Sc2SiTe (space group R-3m) was studied in PBEsol (remark: doubtful: it relaxed to a cell whose proportions differ from the given one's by over 8%), where its V/N equals 22.2 Å³/atom.
TlBiTe2 (thallium bismuth telluride) (space group R3m, no. 160) was studied in PET-OMat-S (machine-learned potential), where its V/N equals 36.8 Å³/atom.